Computed values

Calculations on InP (space group I4/m) (P = 0.5 GPa) with DFT-PBEsol yield an electronic density of states near the Fermi level (within about 0.2 eV) of 0.398 states/eV per atom. With DFT-HSE06, we obtain for Ti5Ni3 (space group P4/mmm) an electronic density of states near the Fermi level (within about 0.2 eV) of 0.572 states/eV per atom. Calculations on LaScPt2Zn (space group I-4m2) (ε_biax = -3% in the (001) plane) with HSEsol yield an electronic density of states near the Fermi level (within about 0.2 eV) of 0.457 states/eV per atom, an energy difference ΔE with respect to the unstrained lattice of 17.87 meV per atom and an average in-plane stress (σxx + σyy)/2 (tensile > 0) of -5.176 GPa. Calculations on PdNiTe4 (space group P2/m) ([001]–[010] shear strain: +4.5%) with r2SCAN+D3(BJ) yield an electronic density of states near the Fermi level (within about 0.2 eV) of 0.462 states/eV per atom, an energy difference ΔE with respect to the unstrained lattice of 6.533 meV per atom and a shearing stress (τ) of 2.039 GPa.